First-principles data

| formula | case | functional | remark | effective correlation energy U [eV] |
|---|---|---|---|---|
| N_O defect in melt-quenched amorphous InGaZnO₄ (quench rate: 270 K/ps) | at an O site originally bonded to Ga at 1.90 Å, Zn at 1.98 Å, Zn at 2.05 Å, In at 2.19 Å | HSE06 | a learned potential made the glass; not checked against measurements, and a related check on crystals missed; a single hole may be bound too weakly; one site in one model | -0.04 |